Computed values

An In atom (neighbours O at 2.04, 2.06, 2.13, 2.20 and 2.23 Å; nearest metal Ga at 2.86 Å; 3.81 Å from the defect) at an O vacancy (charge +1; the missing O was bonded to 2 In and 2 Ga; nearest metals Ga at 1.9 Å, In at 2.1 Å, Ga at 2.5 Å, In at 2.6 Å and Ga at 3.4 Å) in amorphous InGaZnO4 of low density (5.53 g/cm³) was studied in HSE06 on r2SCAN geometries (remark: not checked against measurements; a learned potential made the glass; this method's Ga and In couplings were 30 to 70% too small in two measured radicals; the isotropic part lacks core polarization; this form is never the stable one in HSE06), where its isotropic hyperfine parameter a for In-115 equals 43.0 MHz, its ¹¹⁵In hyperfine coupling tensor principal component (smallest in magnitude) equals 42.1 MHz, its ¹¹⁵In A-tensor principal value (middle by absolute value) equals 42.3 MHz and its ¹¹⁵In A-tensor principal value (largest by absolute value) equals 44.6 MHz.
An In atom (neighbours O at 2.08, 2.12, 2.13 and 2.22 Å; nearest metal Ga at 2.95 Å; 5.17 Å from the defect) at an O vacancy (charge +1; the missing O was bonded to 1 In, 1 Ga and 1 Zn; nearest metals Zn at 2.1 Å, In at 2.4 Å, Ga at 2.4 Å, Ga at 2.6 Å and Zn at 3.2 Å) in a-InGaZnO (In:Ga:Zn = 3:2:1) was studied in r2SCAN meta-GGA (remark: not checked against measurements; a learned potential made the glass; this method's Ga and In couplings were 30 to 70% too small in two measured radicals; the isotropic part lacks core polarization; this form is never the stable one in HSE06), where its isotropic hyperfine parameter a for In-115 equals 1184 MHz, its ¹¹⁵In hyperfine coupling tensor principal component (smallest in magnitude) equals 1126 MHz, its ¹¹⁵In A-tensor principal value (middle by absolute value) equals 1129 MHz and its ¹¹⁵In A-tensor principal value (largest by absolute value) equals 1296 MHz.
An In atom (neighbours O at 2.13, 2.14, 2.15, 2.18, 2.31 and 2.31 Å; nearest metal In at 3.19 Å; 4.79 Å from the defect) at an O vacancy (charge +1; the missing O was bonded to 4 In; nearest metals In at 1.9 Å, In at 2.1 Å, In at 2.3 Å, In at 2.8 Å and Zn at 3.8 Å) in a-InGaZnO (In:Ga:Zn = 3:1:1) was studied in LAK on r2SCAN geometries (remark: not checked against measurements; a learned potential made the glass; the structure isn't a minimum in HSE06; the isotropic part lacks core polarization; this form is never the stable one in HSE06), where its isotropic hyperfine parameter a for In-115 equals 45.3 MHz, its ¹¹⁵In hyperfine coupling tensor principal component (smallest in magnitude) equals 42.5 MHz, its ¹¹⁵In A-tensor principal value (middle by absolute value) equals 42.9 MHz and its ¹¹⁵In A-tensor principal value (largest by absolute value) equals 50.5 MHz.
Within r2SCAN meta-GGA, an In atom (neighbours O at 2.04, 2.13, 2.15, 2.19 and 2.23 Å; H at 2.19 Å; nearest metal In at 3.06 Å; 2.19 Å from the defect) at interstitial H (charge 0; as H on metal; nearest metals Zn at 1.7 Å, In at 2.2 Å, Zn at 2.4 Å, Zn at 2.6 Å and Zn at 3.2 Å) in a-InGaZnO (In:Ga:Zn = 1:1:2) (remark: a learned potential made the glass; the structure isn't a minimum in HSE06; this method's Ga and In couplings were 30 to 70% too small in two measured radicals; the isotropic part lacks core polarization; this form is never the stable one in HSE06) is found to have an isotropic hyperfine parameter a for In-115 of -156 MHz, a ¹¹⁵In hyperfine coupling tensor principal component (smallest in magnitude) of -142 MHz, a ¹¹⁵In A-tensor principal value (middle by absolute value) of -162 MHz and a ¹¹⁵In A-tensor principal value (largest by absolute value) of -163 MHz.
An In atom (neighbours O at 2.04, 2.17, 2.25 and 2.40 Å; nearest metal Zn at 3.09 Å; 1.6 Å from the defect) with the most spin in its sphere at an O vacancy (charge +1; the missing O was bonded to 2 In and 1 Ga; nearest metals In at 1.6 Å, In at 2.3 Å, Ga at 2.8 Å, Zn at 3.3 Å and Ga at 3.4 Å) in a-InGaZnO (In:Ga:Zn = 1:3:2) was studied in HSE06 on r2SCAN geometries (remark: not checked against measurements; a learned potential made the glass; this method's Ga and In couplings were 30 to 70% too small in two measured radicals; the isotropic part lacks core polarization; this form is never the stable one in HSE06), where its isotropic hyperfine parameter a for In-115 equals 4535 MHz, its ¹¹⁵In hyperfine coupling tensor principal component (smallest in magnitude) equals 4436 MHz, its ¹¹⁵In A-tensor principal value (middle by absolute value) equals 4439 MHz and its ¹¹⁵In A-tensor principal value (largest by absolute value) equals 4730 MHz.
An In atom (neighbours O at 2.10, 2.10, 2.12, 2.18 and 2.25 Å; H at 2.44 Å; nearest metal Ga at 3.25 Å; 2.44 Å from the defect) at interstitial H (charge 0; as H on metal; nearest metals Zn at 1.8 Å, In at 2.4 Å, Ga at 2.7 Å, In at 3.0 Å and Ga at 3.1 Å) in a-InGaZnO (In:Ga:Zn = 10:1:1) was studied in HSE06 on r2SCAN geometries (remark: a learned potential made the glass; this method's Ga and In couplings were 30 to 70% too small in two measured radicals; the isotropic part lacks core polarization; this form is never the stable one in HSE06), where its isotropic hyperfine parameter a for In-115 equals -116 MHz, its ¹¹⁵In hyperfine coupling tensor principal component (smallest in magnitude) equals -111 MHz, its ¹¹⁵In A-tensor principal value (middle by absolute value) equals -116 MHz and its ¹¹⁵In A-tensor principal value (largest by absolute value) equals -121 MHz.
Within r2SCAN meta-GGA, an In atom (neighbours O at 2.05, 2.14, 2.14, 2.15, 2.44 and 2.54 Å; nearest metal Ga at 2.94 Å; 4.66 Å from the defect) at an O vacancy (charge +1; the missing O was bonded to 3 Ga; nearest metals Ga at 1.8 Å, Ga at 2.2 Å, Ga at 2.2 Å, Ga at 2.7 Å and Ga at 3.4 Å) in amorphous In-Ga-O with In:Ga = 1:5 (remark: not checked against measurements; a learned potential made the glass; this method's Ga and In couplings were 30 to 70% too small in two measured radicals; the isotropic part lacks core polarization; this form is never the stable one in HSE06) is found to have an isotropic hyperfine parameter a for In-115 of 143 MHz, a ¹¹⁵In hyperfine coupling tensor principal component (smallest in magnitude) of 138 MHz, a ¹¹⁵In A-tensor principal value (middle by absolute value) of 139 MHz and a ¹¹⁵In A-tensor principal value (largest by absolute value) of 152 MHz.
An In atom (neighbours O at 2.05, 2.05, 2.13, 2.19 and 2.23 Å; nearest metal Ga at 3.11 Å; 4.66 Å from the defect) at an O vacancy (charge +1; the missing O was bonded to 3 Ga; nearest metals Ga at 1.8 Å, Ga at 2.3 Å, Ga at 2.7 Å, Ga at 2.9 Å and Ga at 3.0 Å) in amorphous In-Ga oxide (In:Ga = 1:2) was studied in r2SCAN meta-GGA (remark: not checked against measurements; a learned potential made the glass; it may ionize in a larger cell; this method's Ga and In couplings were 30 to 70% too small in two measured radicals; the isotropic part lacks core polarization; this form is never the stable one in HSE06), where its isotropic hyperfine parameter a for In-115 equals 146 MHz, its ¹¹⁵In hyperfine coupling tensor principal component (smallest in magnitude) equals 144 MHz, its ¹¹⁵In A-tensor principal value (middle by absolute value) equals 144 MHz and its ¹¹⁵In A-tensor principal value (largest by absolute value) equals 151 MHz.
Within LAK on r2SCAN geometries, an In atom (neighbours O at 2.03, 2.07, 2.16, 2.19 and 2.21 Å; nearest metal Ga at 2.96 Å; 2.46 Å from the defect) at an O vacancy (charge +1; the missing O was bonded to 4 In; nearest metals In at 2.1 Å, In at 2.2 Å, In at 2.4 Å, In at 2.5 Å and Ga at 3.4 Å) in amorphous In-Ga-O with In:Ga = 2:1 (remark: not checked against measurements; a learned potential made the glass; it may ionize in a larger cell; the isotropic part lacks core polarization; this form is never the stable one in HSE06) is found to have an isotropic hyperfine parameter a for In-115 of 179 MHz, a ¹¹⁵In hyperfine coupling tensor principal component (smallest in magnitude) of 173 MHz, a ¹¹⁵In A-tensor principal value (middle by absolute value) of 174 MHz and a ¹¹⁵In A-tensor principal value (largest by absolute value) of 189 MHz.
An In atom (neighbours O at 2.05, 2.06, 2.07, 2.12 and 2.48 Å; nearest metal Ga at 3.09 Å; 2.77 Å from the defect) at interstitial H (charge 0; as H on metal; nearest metals Zn at 1.7 Å, In at 2.1 Å, Zn at 2.6 Å, In at 2.8 Å and In at 3.0 Å) in amorphous In-Ga-Zn oxide (In:Ga:Zn = 2:1:1) was studied in HSE06 on r2SCAN geometries (remark: a learned potential made the glass; the structure isn't a minimum in HSE06; this method's Ga and In couplings were 30 to 70% too small in two measured radicals; the isotropic part lacks core polarization; this form is never the stable one in HSE06), where its isotropic hyperfine parameter a for In-115 equals -42.6 MHz, its ¹¹⁵In hyperfine coupling tensor principal component (smallest in magnitude) equals -41.9 MHz, its ¹¹⁵In A-tensor principal value (middle by absolute value) equals -42.3 MHz and its ¹¹⁵In A-tensor principal value (largest by absolute value) equals -43.7 MHz.
An In atom (neighbours O at 2.04, 2.12, 2.16, 2.21 and 2.23 Å; nearest metal Ga at 2.97 Å; 4.86 Å from the defect) at an O vacancy (charge +1; the missing O was bonded to 2 In and 1 Ga; nearest metals Ga at 1.7 Å, In at 1.9 Å, In at 2.7 Å, Ga at 3.1 Å and Ga at 3.2 Å) in amorphous In-Ga-O with In:Ga = 1:1 was studied in r2SCAN meta-GGA (remark: not checked against measurements; a learned potential made the glass; this method's Ga and In couplings were 30 to 70% too small in two measured radicals; the isotropic part lacks core polarization; this form is never the stable one in HSE06), where its isotropic hyperfine parameter a for In-115 equals 71.7 MHz, its ¹¹⁵In hyperfine coupling tensor principal component (smallest in magnitude) equals 68.7 MHz, its ¹¹⁵In A-tensor principal value (middle by absolute value) equals 69.0 MHz and its ¹¹⁵In A-tensor principal value (largest by absolute value) equals 77.2 MHz.